First-principles data

CNNbTa in P3m1, No. 156, +1.2% equibiaxial strain in (0001) by DFT-PBEsol → lattice strain perpendicular to the (0001) planes -0.718 %
GaInO<sub>6</sub>Zn<sub>3</sub> in R3m, No. 160, +3.6% equibiaxial strain in (0001) by DFT-PBEsol → lattice strain perpendicular to the (0001) planes -3.257 %
C<sub>2</sub>SiTi in P6<sub>3</sub>mc, No. 186, +3% equibiaxial strain in (0001) by DFT-PBE → lattice strain perpendicular to the (0001) planes -2.945 %
wurtzite InN in P63mc, +3% biaxial strain in the (0001) plane by DFT-PBEsol → lattice strain perpendicular to the (0001) planes -2.501 %
Cs<sub>2</sub>O (cesium monoxide) in R-3m, No. 166, -3% equibiaxial strain in (0001) by DFT-PBE → lattice strain perpendicular to the (0001) planes 2.049 %
Hf2Ti2CrC5 in R-3m, +2% biaxial strain in the (0001) plane by DFT-PBEsol → lattice strain perpendicular to the (0001) planes -1.208 %
Nb<sub>3</sub>Pb<sub>2</sub>Ta<sub>3</sub> in R32, No. 155, +2.4% equibiaxial strain in (0001) by DFT-PBE → lattice strain perpendicular to the (0001) planes -2.961 %
ScCo4Si in P-6m2, +2.4% biaxial strain in the (0001) plane by DFT-PBE → lattice strain perpendicular to the (0001) planes -1.847 %
ReSTe in R3m, No. 160, -1% equibiaxial strain in (0001) by r²SCAN+D3(BJ) → lattice strain perpendicular to the (0001) planes 1.084 %
AlC<sub>2</sub>CdZr<sub>4</sub> in P-6m2, No. 187, +1.5% equibiaxial strain in (0001) by DFT-PBE → lattice strain perpendicular to the (0001) planes -0.791 %
Sc2InAlN4 in R3m, +1.5% biaxial strain in the (0001) plane by DFT-PBEsol → lattice strain perpendicular to the (0001) planes -0.681 %
Co<sub>6</sub>Ge<sub>3</sub>Si<sub>3</sub>Zr in P-6m2, No. 187, +2.4% equibiaxial strain in (0001) by DFT (r2SCAN) → lattice strain perpendicular to the (0001) planes -1.284 %